Simulation summary

Compound; Space group; Theory; Plasma frequency [eV]; Rms Fermi velocity [×10⁵ m/s]; Resistivity times mean free path [×10⁻¹⁶ Ω m²]; Lowest plasma frequency [eV]; Highest plasma frequency [eV]; Resistivity times mean free path along best axis [×10⁻¹⁶ Ω m²]
Au9Zn4; I4/m, tetragonal; DFT-r2SCAN; 7.49; 11.2; 10.3; 7.29; 7.87; 9.32